Computed values

According to transition-state theory on HSE06-D3(BJ)//r²SCAN+rVV10, the reaction O-H* + MoOF4 → O-MoF4(OH)* on amorphous HfO2 with 6.7 OH per nm² (1.19 nm² cell, gas at 10 Pa) (remark: r2SCAN+rVV10 missed its lab check on sticking probabilities; a higher saddle may lie on the way; includes a rearrangement of the surface; one patch of a glass that a learned potential made; other bonds change too; the adsorbed molecule has a nearly broken bond; the saddle may be that of another motion; with estimated vibrations) has a log10 of the rate constant from the adsorbed state in s⁻¹ at 250 °C of 0.1.

According to r²SCAN-D4//ωB97X-D3(BJ), the gas-phase dissociative ionization e⁻ + Se(SiMe3)Cl → SeCl⁺ + SiMe3 + 2 e⁻ (remark: not checked against measurements) has a 0 K thermochemical threshold energy of 12.46 eV.

At the r²SCAN+rVV10 level, the band of the Hf-Cl stretch of Cl bonded to Hf (mixed with the motion of the slab's own bonds; 2 modes per cell) at the reacting site after the step Si-H* + HfCl4 → Si-HfCl3* + HCl on 4H-SiC(0001) with each surface Si atom singly terminated by hydrogen (1.0 nm² cell) (remark: the product may have lower forms) shows a ⟨d⟩ of the stretching bonds of 2.316 Å and a Cartesian spring constant between the bonded atoms along the internuclear axis of 14.8 eV/Å².

According to HSE06 on r²SCAN+rVV10 geometries, polar orthorhombic ZrO2 (space group 29) with a cation-site Ti fraction of 6.25% ((001) film at -3% biaxial strain, one quasi-random Zr30Ti2O64 cell, lowest unconstrained path found for polarization reversal in 32 formula units) (remark: not checked against measurements; the path passes a structure below both polar states) has a ferroelectric switching barrier of 27.0 meV per formula unit.

At the PBEsol at r²SCAN's lattice level, interstitial H next to interstitial O in α-Al2O3 [R-3c] (charge +1, C1 symmetry, local vibrational mode: the 3rd highest of 4, a bend or wag of H across its bond to O) shows an ω_harm (80-site cell, 1 k-point) of 1196 cm^-1.

According to ωB97M-V/SMD//B3LYP-D4 with no outer waters, [B(H2PO4)(OH)2] in aqueous solution (trigonal planar, singlet, ligand bound by 1 phosphoryl O, protonated at phosphoryl O ×2; ligand, in any protonation state: phosphate) has an intrinsic atomic orbital (IAO) charge of the B atom of 1.01 e, a q_IAO(H2PO4 ligand) of -0.37 e, an average net charge per OH⁻ ligand from IAO population analysis of -0.32 e and a max q_IAO(H) of 0.450 e.

At the r²SCAN level, Ta [Im-3m] (under a constant hydrostatic pressure of 8 GPa, in tension along [100], other stresses relaxed, stress and strain counted from the hydrostatic state) shows a separation of the neighboring tantalum atoms pulled apart most under tensile loading to 20% strain of 3.915 Å.

According to scalar-relativistic r²SCAN, a single gas-phase pair of neutral Co and Hf atoms (lowest electronic state found, the interaction energy over the bare nuclei's repulsion) (remark: not checked against measurements; r2SCAN's free Co atom has a configuration that isn't the lowest in CCSD(T); lacks spin-orbit coupling, which matters here) has a screening function of the repulsive pair potential at 1.6 Å of 1.91e-05, a screening function of the repulsive pair potential at 1.8 Å of -0.000162 and a screening function of the repulsive pair potential at 2 Å of -0.000205.

At the harmonic transition-state theory on RPBE//rev-vdW-DF2 level, the surface step Al(C2H5)* + H* → Al* + C2H6* on a RhAl(110) surface terminated by both Al and Rh shows a log10 of the forward reaction rate per site in s⁻¹ at unit coverages and 200 °C of -6.7, a log10 of the forward reaction rate per site in s⁻¹ at unit coverages and 300 °C of -3.3, a log10 of the forward reaction rate per site in s⁻¹ at unit coverages and 400 °C of -0.9 and a log10 k_b (s⁻¹ per site, unit coverages) at 300 °C of 2.9.

According to r²SCAN+rVV10, the reaction O-[C4H12NSi]* + RuCp2 → O-Ru(C5H5)* + [C4H12NSi]C5H5 (RuCp2 = bis(cyclopentadienyl)ruthenium) at a full inhibitor layer of bis(dimethylamino)dimethylsilane (bound by SiMe2(NMe2)2 + H* → SiC4H12N* + C2H7N; 2.1 per nm²) on amorphous SiO2 with 4.1 OH per 100 Å² of surface (1.45 nm² cell) (remark: not checked against measurements; a higher saddle may lie on the way; from a constrained structure, not a true saddle; one patch of a glass that a learned potential made; the slab has a lower form) has a ΔE_TS (vs. separated reactants) of 3.50 eV and a reaction barrier from the adsorbed state of 4.22 eV.

According to r²SCAN, P on O's site in InGaZnO4 [P2/m] (with its cations ordered, on the O site with 3 In + 1 Zn neighbours at a mean 2.12 Å, net spin 1 μB at charge +4 and 0 μB at charge +3) (remark: it has rearranged away from the named sites; one charge is never the lowest (negative U); an unsure charge correction; such values missed their lab check) has a Franck–Condon shift d_FC in charge state +4, from the geometry of charge state +3 of 1.10 eV.

At the ωB97M-V/C-PCM//B3LYP-D4 level, Ge–O bond cleavage in Ge(OH)3-OSiH3 (a cluster model of SiGe oxide) by HCl in aqueous solution (3 further explicit waters, etchant at 1 mol/L, its parts already together, associative path) (remark: this method missed its lab check) shows a maximum Gibbs energy rise from the reactants or any minimum to a later transition state at 25 °C of 27.3 kJ mol⁻¹ and a log₁₀(k_TST/s⁻¹) per bond (25 °C, [preassociated etchant] = 1 M) of 8.0.

According to PBE0-D3(BJ)//ωB97X-D3(BJ), the gas-phase DEA process e⁻ + Ir(NH2) → Ir + NH2⁻ (remark: not checked against measurements) has a 0 K thermochemical threshold energy of 2.50 eV.

According to LAK on r²SCAN geometries, an O atom (bonded to 2 Ga and 1 Zn; 3.26 Å from the defect) at an O vacancy holding one H (charge -1; as H on metal; the missing O was bonded to 2 Ga and 2 Zn; nearest metals Ga at 1.1 Å, Ga at 1.7 Å, Zn at 2.5 Å, Ga at 3.2 Å and Zn at 3.4 Å) in amorphous Ga-Zn oxide (Ga:Zn = 2:1) (remark: such values missed their lab check; a learned potential made the glass; metals trap two of the electrons, and in HSE06 such forms are almost never as stable as charge +1; includes a lasting rearrangement of the glass) has a nuclear quadrupole coupling constant C_Q of ¹⁷O of 5.76 MHz.

At the harmonic transition-state theory on optB88-vdW//rev-vdW-DF2 level, the bond-breaking step that turns adsorbed AlCl2 into adsorbed AlCl plus chlorine adatom on Al/Ir-terminated IrAl(110) (remark: the same calculation in rev-vdW-DF2 missed its lab check on barriers) shows a log10 of the rate constant of the forward reaction in s⁻¹ at 200 °C of 9.2, a log10 of the rate constant of the forward reaction in s⁻¹ at 300 °C of 9.8, a log10 of the rate constant of the forward reaction in s⁻¹ at 400 °C of 10.2 and a log10 k_b (s⁻¹ per site, unit coverages) at 300 °C of 11.3.

At the r²SCAN-D4//ωB97X-D3(BJ) level, the gas-phase dissociative ionization e⁻ + ZnCl(Me-amd) → Zn(Me-amd)⁺ + Cl + 2 e⁻ (Me-amd: N,N'-dimethylacetamidinato) (remark: not checked against measurements) shows a 0 K thermochemical threshold energy of 11.28 eV.

According to PBE0-D3(BJ)//ωB97X-D3(BJ), the CH3CHCl + H⁺ + 2e⁻ channel in the electron ionization of gas-phase C2H5Cl (parent molecule: chloroethane) has a 0 K thermochemical threshold energy of 17.56 eV.

According to HSE06 on r²SCAN+rVV10 geometries, rs-AlN with 6.25 cation% B (stress-free, one quasi-random Al45B3N48 cell) (remark: the same calculation in r2SCAN+rVV10 missed its lab check) has an energy relative to the wurtzite phase of 350.2 meV per formula unit.

At the rev-vdW-DF2//r²SCAN+rVV10 level, the removal of one surface atom as AgBr(g) on Br adsorbed on clean Ag(100), coverage 3.0 nm⁻² (1.33 nm² cell) (remark: not checked against measurements; an upper bound) shows a lowest removal energy found among the sites, with any ligands supplied by the surface of 3.29 eV.

According to scalar-relativistic PBE0, a single gas-phase pair of neutral N and Cl atoms (lowest electronic state found, head-on collision, by centre-of-mass energy) (remark: not checked against measurements) has a minimum internuclear distance at a collision energy of 1000 eV of 0.3228 Å and a minimum internuclear distance at a collision energy of 3000 eV of 0.1928 Å.

According to r²SCAN, the L12 Al3Sc(111) / 4 atomic planes of hcp Ru(0001) / L12 Al3Sc(111) junction (listed from the bottom up, matched at 3:13:3 surface cells, strained by up to 1.8%, each crystal's close-packed rows turned from the last one's by 16° then 16°, the two leads aligned) (remark: this method missed its lab check; an idealized interface) has a work of adhesion of the interface between Ru and the upper Al3Sc of 3.90 J/m2.

According to HSE06 on r²SCAN geometries, an In atom (neighbours O at 2.14, 2.15, 2.17, 2.20 and 2.20 Å; nearest metal In at 3.12 Å; 2.14 Å from the defect) at an O vacancy (charge +2; the missing O was bonded to 3 In; nearest metals In at 2.1 Å, In at 2.5 Å, In at 3.3 Å, In at 3.4 Å and In at 3.5 Å) in glassy In2O3 (remark: such values missed their lab check, which had only other elements; a learned potential made the glass; includes a lasting rearrangement of the glass; the sign means little, as η is near 1) has a C_Q(¹¹⁵In) of 206 MHz and an electric-field-gradient (EFG) asymmetry η of 0.95.

At the HSE06 on r²SCAN geometries level, an O atom (bonded to 1 In, 1 Ga and 1 Zn; to 2 In, 1 Ga and 1 Zn without the defect; 3.67 Å from the defect) at interstitial H (charge -1; as a hydroxyl; nearest metals In at 2.6 Å, Ga at 2.6 Å, In at 2.6 Å, Ga at 2.9 Å and Ga at 3.3 Å) in In-Ga-Zn oxide (amorphous, 1:2:1 metal atomic ratio) (remark: such values missed their lab check; a learned potential made the glass; metals trap two of the electrons, and in HSE06 such forms are almost never as stable as charge +1; includes a lasting rearrangement of the glass; the sign means little, as η is near 1) shows a nuclear quadrupole coupling constant C_Q of ¹⁷O of 4.15 MHz.

At the HSE06 on r²SCAN geometries level, one additional Cu atom in an amorphous SiOₓ network with x = 1.75 (charge -1, Fermi level at mid-gap, mean over cells' lowest sites) (remark: not checked against measurements; the glass is a bond-switching model) shows a dissolution energy with respect to a free Cu atom of 0.84 eV.

According to ωB97M-V//ωB97X-D3(BJ), H loss from SiH3Br⁺ to give SiH2Br⁺ in the gas phase (remark: not checked against measurements) has an energy of dissociation at 0 K of 1.09 eV.

At the LC-ωPBE-D3(BJ)/SMD//B3LYP-D4 level, HF2⁻-mediated Si–N bond breaking in the Si(NHSiH3)2(NH2)-NHSiH3 cluster model of silicon nitride in water (3 further explicit waters, etchant at 1 mol/L, associative path) (remark: this method missed its lab check) shows a G(reactant complex) − G(separated reactants) at 25 °C of 18.8 kJ mol⁻¹, a ΔG of TS1 for Si-F bond formation at 25 °C with respect to the separate reactants of 37.2 kJ mol⁻¹, a ΔG(INT1, adduct) at 25 °C relative to separated reactants of -26.4 kJ mol⁻¹, a Gibbs free energy of TS2 (2 H transfers) relative to the separated reactants at 25 °C of 47.2 kJ mol⁻¹, a relative Gibbs energy of the adduct INT2 (25 °C, separated reactants as zero) of 47.2 kJ mol⁻¹ and a ΔG(INT3, adduct) vs. separated reactants at 25 °C of 15.3 kJ mol⁻¹.

At the ωB97M-V/C-PCM//B3LYP-D4 with no outer waters and a literature proton hydration energy level, the acid–base equilibrium [Pd(C6H5N3)(H2O)3]²⁺ ⇌ H⁺ + [Pd(C6H4N3)(H2O)3]⁺ in aqueous medium (ligand, in any protonation state: benzotriazole) (remark: the same calculation in ωB97M-V/SMD missed its lab check) shows an acid ionization constant (pK_a) at 25 °C of -4.7.

According to transition-state theory on optB88-vdW//r²SCAN+rVV10 (no better than guessing on published processes), the initial uptake of MoCl5 after the inhibitor 1-hexyne (100 Pa; a full layer wherever it stays) on bare Mo(110) surface relative to amorphous SiO2 with 4.1 OH nm⁻² (precursor at 10 Pa) (remark: r2SCAN+rVV10 missed its lab check on sticking probabilities; first steps on ideal surfaces, not a film's selectivity; one patch of a glass that a learned potential made; the slab has a lower form; this approach missed its lab check on selectivity; uptake on Mo(110) may be too low; uptake on SiO2 may be too low) has a log10 of the uptake rate ratio of Mo(110) to SiO2 at 250 °C of -32.0, a log10 of the uptake rate ratio of Mo(110) to SiO2 at 400 °C of -25.6 and a log10 of the uptake rate ratio of Mo(110) to SiO2 at 550 °C of -21.2.

At the PBE0-D3(BJ) level, the gas-phase reaction SiH3(OtBu) → SiH3(OH) + Me2C=CH2 (remark: not checked against measurements) shows a ΔH‡_298K for a single step of 223.3 kJ mol⁻¹ and an entropy of activation at 298 K and 1 bar (one step) of 13 J/(mol K).

At the HSE06 level, H interstitial in amorphous In-Ga-Zn-O (In:Ga:Zn = 2:2:1) (168-atom sample no. 5, Fermi level at the conduction band minimum, against ½H2) (remark: a learned potential made the glass; not checked against measurements; the trap may ionise in a larger cell; includes a lasting rearrangement of the glass) shows a ΔE_f of OH adjacent to two trapped electrons at its lowest-energy site (q = -1) of 0.30 eV.

According to LAK ΔSCF on r²SCAN geometries, an O atom (neighbours Ga at 1.83 Å (which has 4 O), Zn at 1.98 Å (4 O), In at 2.14 Å (5 O)) in In-Ga-Zn oxide (amorphous, 1:1:4 metal atomic ratio) (defect-free, quenched sample 3) (remark: not checked against measurements; a learned potential made the glass) has a ΔE_B(O 1s) with respect to the pristine-film O average of -0.19 eV.

According to r²SCAN+rVV10, the reaction Ir* + Hhfac(g) → Ir(hfac)* + 0.5 H2(g) at the added Ir atom (originally bonded to 3 Ir) on adatom on Ir(111) (1.59 nm² cell) (remark: not checked against measurements) has a ΔE_rxn for the ligand-uptake step of -2.03 eV.